Formula, Space group, Functional, Result
Pd4As3Se5, "R3, No. 146", r²SCAN, elastic stiffness C11 143 GPa; elastic stiffness C12 79.4 GPa; elastic stiffness C13 80.1 GPa; elastic stiffness C33 140 GPa; elastic stiffness C44 40.1 GPa; elastic stiffness C14 1.3 GPa
LaPd8P2, C2/m, r²SCAN, elastic stiffness C44 62.9 GPa; elastic stiffness C55 64.5 GPa; elastic stiffness C66 45.4 GPa; elastic stiffness C15 -0.5 GPa; elastic stiffness C25 -7.5 GPa; elastic stiffness C35 19.3 GPa